Calculated properties

HSE06 run on tetragonal platinum zinc antimonide (Pt6ZnSb) in P4/mmm, neutral Pt-site vacancy (next to 8 Pt, 2 Sb and 2 Zn), 32-atom cell, from the pure elements (remark: doubtful: it includes the strain energy of another functional's geometry) finished: formation energy E_f = 1.1 eV
r2SCAN run on tetragonal W2Mo5 intermetallic in I4/mmm, neutral Mo-site vacancy (next to 4 Mo and 4 W), 35-atom cell, W-rich finished: formation energy E_f = 3.4 eV
PBEsol run on orthorhombic Ni3Cu intermetallic in Cmmm, neutral Cu-site vacancy, 32-atom cell, Ni-rich finished: formation energy E_f = 1.7 eV
r2SCAN run on hexagonal manganese zinc carbide (Mn2ZnC) in P6_3/mmc, neutral Mn antisite on the Zn site, 32-atom cell, from the pure elements finished: formation energy E_f = 0.2 eV
PET-MAD-S 1.6 (machine-learned potential) run on monoclinic magnesium cadmium zinc telluride (MgCd2Zn3Te6) in Pm, neutral Te-site vacancy (site 2 of 6), 24-atom cell, from the pure elements finished: formation energy E_f = 3.4 eV
HSE06 run on monoclinic KLuW, neutral O-site vacancy (site 3 of 4), 48-atom cell, from the pure elements (remark: doubtful: it includes the strain energy of another functional's geometry) finished: formation energy E_f = 5.5 eV
PBEsol run on Ni8Ge3Si in Imm2, neutral Ni vacancy (site 2 of 5), 36-atom cell, from the pure elements finished: formation energy E_f = 0.4 eV
PET-OMat-S (machine-learned potential) run on tetragonal calcium copper arsenide (CaCuAs) in I4_1md, neutral As antisite on the Cu site, 30-atom cell, from the pure elements finished: formation energy E_f = 0.6 eV
SevenNet-l3i5 (machine-learned potential) run on zirconium titanium sulfide (Zr2TiS6), neutral S-site vacancy (next to 1 Ti and 2 Zr) in a sheet, 27-atom cell, from the pure elements finished: formation energy E_f = 1.7 eV
PBEsol run on tetragonal RhAuCu2 intermetallic in P4/mmm, neutral Rh antisite on the Au site, 32-atom cell, from the pure elements finished: formation energy E_f = 0.6 eV
r2SCAN run on InGa3P3Sb in Pmm2, neutral Sb-on-In antisite, 32-atom cell, from the pure elements finished: formation energy E_f = 1.7 eV
vdW-DF3-opt1 run on InAlPSb in P3m1, neutral In vacancy, 36-atom cell, from the pure elements (remark: doubtful: it includes the strain energy of another functional's geometry) finished: formation energy E_f = 0.6 eV
r²SCAN+rVV10 run on tetragonal V2PdCu intermetallic in P4/mmm, neutral Pd antisite on the vanadium site, 32-atom cell, from the pure elements finished: formation energy E_f = -0.1 eV
r2SCAN run on orthorhombic yttrium molybdenum carbide (Y3MoC3) in Cmcm, neutral Mo antisite on the Y site (site 1 of 2), 28-atom cell, from the pure elements finished: formation energy E_f = 1.5 eV
PET-OMat-S (machine-learned potential) run on InAl2As2Sb in P3m1, neutral Sb vacancy (next to 4 In), 48-atom cell, from the pure elements finished: formation energy E_f = 0.2 eV
MACE-MPA-0 (machine-learned potential) run on MgZn7O8 in Cm, neutral O vacancy (site 8 of 8), 32-atom cell, from the pure elements finished: formation energy E_f = 4.4 eV
PBEsol run on In2Al5As6Sb in Cm, neutral As-on-Al antisite (site 2 of 5), 42-atom cell, from the pure elements finished: formation energy E_f = 2.1 eV
MACE-MPA-0 (machine-learned potential) run on orthorhombic Mo3Rh5 intermetallic in Amm2, neutral Mo-site vacancy (site 2 of 3), 32-atom cell, Mo-rich finished: formation energy E_f = 2.1 eV
rSCAN run on huebnerite manganese(II) tungstate, neutral W-site vacancy, 24-atom cell, from the pure elements (remark: doubtful: it includes the strain energy of another functional's geometry) finished: formation energy E_f = 9.2 eV
SevenNet-0 (machine-learned potential) run on monoclinic Cd3Mg3S4Te2 in Pm, neutral Te-site vacancy (site 1 of 2), 48-atom cell, from the pure elements finished: formation energy E_f = 1.9 eV
PBEsol run on tetragonal Co2GeLa2Si in P4mm, neutral Co-site vacancy, 24-atom cell, from the pure elements finished: formation energy E_f = 1.3 eV
MACE-MPA-0 (machine-learned potential) run on Ta2MoSi2C5 in P3m1, neutral Ta-on-Mo antisite, 40-atom cell, from the pure elements finished: formation energy E_f = -0.9 eV
MS0 run on monoclinic HgSe2Te in C2/m, neutral Hg antisite on the Te site, 36-atom cell, from the pure elements (remark: doubtful: it includes the strain energy of another functional's geometry) finished: formation energy E_f = -0.1 eV
PET-MAD-S 1.6+D3(BJ) (machine-learned potential) run on monoclinic palladium tin selenide (PdSnSe4) in C2/m, neutral Sn-site vacancy, 36-atom cell, from the pure elements finished: formation energy E_f = 3.0 eV
r²SCAN+rVV10 run on tetragonal lanthanum palladium nickel antimonide (LaPdNiSb2) in P4/nmm, neutral Sb antisite on the Pd site, 30-atom cell, from the pure elements finished: formation energy E_f = 2.6 eV
AM05 run on tetragonal zirconium palladium antimonide (ZrPd9Sb2) in P4/mmm, neutral Pd-site vacancy (site 4 of 4), 24-atom cell, from the pure elements (remark: doubtful: it includes the strain energy of another functional's geometry) finished: formation energy E_f = 1.8 eV
PBEsol run on tetragonal Sc4Ru3In intermetallic in P4/mmm, neutral In-site vacancy, 32-atom cell, from the pure elements finished: formation energy E_f = 1.3 eV
HSE06 run on cubic scandium zirconium sulfide (Sc6ZrS8) in Fm-3m, neutral S-site vacancy (5-fold site), 30-atom cell, from the pure elements (remark: doubtful: it includes the strain energy of another functional's geometry) finished: formation energy E_f = 4.1 eV
HSE06 run on tetragonal calcium iridium palladium germanide (Ca2Ir3PdGe4) in P-4m2, neutral Ir-site vacancy (4-fold site), 30-atom cell, from the pure elements (remark: doubtful: it includes the strain energy of another functional's geometry) finished: formation energy E_f = 1.5 eV
PET-OMAD-S (machine-learned potential) run on cubic tantalum gallium antimonide (Ta6GaSb) in Pm-3, neutral Ga-site vacancy, 32-atom cell, from the pure elements finished: formation energy E_f = 4.2 eV
r2SCAN run on triclinic indium gallium aluminum antimonide (In3Ga3AlSb7) in P1, neutral In self-interstitial, 28-atom cell, from the pure elements (remark: doubtful) finished: formation energy E_f = 1.9 eV
r2SCAN run on rhombohedral FeCo4Ga3 intermetallic in R-3m, neutral Ga-site vacancy (8-fold site), 32-atom cell, from the pure elements (remark: doubtful) finished: formation energy E_f = 2.6 eV